Q: What does r2SCAN meta-GGA give for HfRuP [#157]?
A: The mean density of states in a window of roughly ±0.4 eV centred on EF is 0.458 states/eV per atom.

Q: What does r2SCAN+D3(BJ) give for Cl substituting for S (site 1 of 7) in NbW3S7Se [P3m1] (1 in 21) (remark: doubtful: the average over energy may be far from the value at the Fermi level itself, and can even change the other way)?
A: The mean density of states in a window of roughly ±0.4 eV centred on EF is 0.180 states/eV per atom.

Q: What does DFT-LDA give for a neutral molybdenum monovacancy (site 1 of 2) in MoN [#194] (32 atoms/cell)?
A: The mean density of states in a window of roughly ±0.4 eV centred on EF is 0.384 states/eV per atom.

Q: What does DFT (PBEsol) give for a neutral N interstitial in NbVC2 [R-3m] (28-atom cell)?
A: The mean density of states in a window of roughly ±0.4 eV centred on EF is 0.433 states/eV per atom.

Q: What does DFT (PBEsol) give for a neutral nickel self-interstitial in NiS [#164] (36 atoms/cell)?
A: The mean density of states in a window of roughly ±0.4 eV centred on EF is 0.695 states/eV per atom.

Q: What does DFT (PBE) give for the (10-10) surface of WAs [#186] (10.5 Å thick film)?
A: The mean density of states in a window of roughly ±0.4 eV centred on EF is 0.502 states/eV per atom.

Q: What does DFT (PBEsol) give for a neutral barium monovacancy in Ba2LaCu3O6 [#123] (24 atoms/cell)?
A: The mean density of states in a window of roughly ±0.4 eV centred on EF is 0.514 states/eV per atom.

Task: estimate the DFT (PBE) result for substitutional bismuth on the germanium site in Si2CGe [#115] (25% Bi substitution).
Answer: mean density of states in a window of roughly ±0.4 eV centred on EF 0.250 states/eV per atom

Q: What does r2SCAN meta-GGA give for substitutional oxygen on the nitrogen site in Ti2CN [#166] (25% O substitution)?
A: The mean density of states in a window of roughly ±0.4 eV centred on EF is 0.328 states/eV per atom.

Q: What does r2SCAN meta-GGA give for substitutional hafnium on the zirconium site in rock-salt ZrN [#225] (on 1 of 16 sublattice sites)?
A: The mean density of states in a window of roughly ±0.4 eV centred on EF is 0.311 states/eV per atom.

Task: estimate the rev-vdW-DF2 result for substitutional gallium on the platinum site (site 2 of 3) in Pt3TeSe5 [#156] (on 1 of 12 sublattice sites).
Answer: mean density of states in a window of roughly ±0.4 eV centred on EF 0.270 states/eV per atom

Task: estimate the PW91 result for substitutional silicon on the phosphorus site in TaNbAsP [#44] (20% Si substitution).
Answer: mean density of states in a window of roughly ±0.4 eV centred on EF 0.302 states/eV per atom

Task: estimate the DFT (PBE) result for a neutral carbon monovacancy in Ge3Si2C [#156] (24 atoms/cell).
Answer: mean density of states in a window of roughly ±0.4 eV centred on EF 0.188 states/eV per atom

Q: What does r2SCAN meta-GGA give for substitutional selenium on the nitrogen site (next to 4 In and 2 Y) in YIn3N4 [#221] (on 1 of 16 sublattice sites)?
A: The mean density of states in a window of roughly ±0.4 eV centred on EF is 0.050 states/eV per atom.

Task: estimate the RPBE result for V2NbB2C [#164].
Answer: mean density of states in a window of roughly ±0.4 eV centred on EF 0.378 states/eV per atom and enthalpy of mixing ΔH_mix from the P-3m1 end members V2NbC3 and V2NbB3 9.062 meV/atom

Task: estimate the DFT-LDA result for SiSn [#156] (remark: doubtful).
Answer: mean density of states in a window of roughly ±0.4 eV centred on EF 0.165 states/eV per atom